## Y- and W-codoped o-Hf0.5Zr0.5O2 (Pca2₁), Y at 6.25% and W at 3.12% of the cation sublattice, σ = 0, Zr15Hf14Y2WO64 SQS (one configuration), monodomain, direction 1 = longest axis, direction 3 = +P defined from the fluorite structure
HSE06 results
remark: not checked against measurements
elastic stiffness C44: 90 GPa
elastic stiffness C55: 80 GPa
elastic stiffness C66: 120 GPa

## amorphous Ga-Zn-O with Ga:Zn = 2:1, O atom (bonded to 2 Ga and 1 Zn; 3.82 Å from the defect) at an O vacancy holding two H (charge 0; as two H on metals; the missing O was bonded to 2 Ga and 1 Zn; nearest metals Ga at 1.7 Å, Ga at 1.9 Å, Zn at 2.0 Å, Zn at 3.0 Å and Ga at 3.1 Å)
HSE06 on r2SCAN geometries results
remark: such values missed their lab check; a learned potential made the glass
¹⁷O QCC (C_Q): 5.68 MHz

## O diffusion along the Σ13 (510)[001] symmetric tilt grain boundary in fcc Cu
RPBE results
remark: the same calculation in r2SCAN missed its lab check
sum of migration energy along [001] and any defect formation energy: 0.31 eV
sum of migration energy along [1-50] and any defect formation energy: 1.20 eV
activation energy difference relative to bulk diffusion, along the easiest direction: -0.16 eV
effective boundary activation energy with segregation, Qgb + E_seg, minus the bulk activation energy (lowest-Q direction): -1.29 eV

## hafnon (hafnium orthosilicate), defect pair of F incorporated on the O sublattice and Y incorporated on the Hf sublattice (F_O–Y_Hf), charge -1, spin 1/2, about Cs symmetry, nucleus: F with 1 Si at 1.95 Å, 1 Hf at 2.34 Å and 1 Y at 2.34 Å, part of the defect, 1.95 Å from the atom with the most spin
PBEsol on HSE06 geometries results
remark: this charge is never the stable one
site spin magnetisation (Voronoi-cell integration): 0.000 electrons

## freestanding (-111)-oriented monoclinic ZrO2 (P21/c) thin film with a thickness of 6 cation layers, with 2 H2O taken up on each face, doped with 1 La for Zr and 1 interstitial H per 44 Å² cell, dopants in the outermost cation layer
r2SCAN on r2SCAN+rVV10 geometries results
remark: the same calculation in r2SCAN+rVV10 missed its lab check
energy of segregation from the slab's innermost layers (negative when energetically favourable): -1.511 eV per La

## Mg-substituted m-phase Hf0.25Zr0.75O2 (P21/c) with a Mg cation fraction of 6.25% and a compensating O-vacancy fraction of 3.12%, cell and ions relaxed to zero stress, single Zr23Hf7Mg2O62 SQS cell
r2SCAN+rVV10 results
remark: not checked against measurements
orientationally averaged ε∞: 4.66

## gas-phase oxidative addition Ir(EtCp)(CO) + H2O → IrH(EtCp)(OH)(CO)
ωB97M-V//ωB97X-D3(BJ) results
remark: this method missed its lab check on activation energies; strong spin-orbit coupling is left out
ΔH‡(298 K) relative to separated reactants on the triplet surface: 125.5 kJ mol⁻¹

## monoclinic zirconium dioxide, defect pair of F incorporated on the O sublattice and Si incorporated on the Zr sublattice (F_O–Si_Zr), charge +1, at a 3-fold site of O, C1 symmetry, atom: the defect's F, with 2 Zr, 2 O and 1 Si as neighbours
r2SCAN results
largest principal self-force constant with all other atoms frozen: 9.03 eV/Å²
on-site force constant along the intermediate principal axis (all other atoms fixed): 7.98 eV/Å²
smallest eigenvalue of the on-site force-constant matrix with all other atoms held fixed: 2.80 eV/Å²